DFT results

Formula & Symmetry & Functional & Change of the gap with temperature near 300 K at a fixed lattice, with r2SCAN's phonons [meV/K] \\
\hline
AlAsO4 (aluminum arsenate) & I-4 & r²SCAN & -1.760 \\
MgHfO3 (magnesium hafnate) & R3c & r²SCAN & -0.954 \\
MgSnP2 & I-42d & r²SCAN & -0.485 \\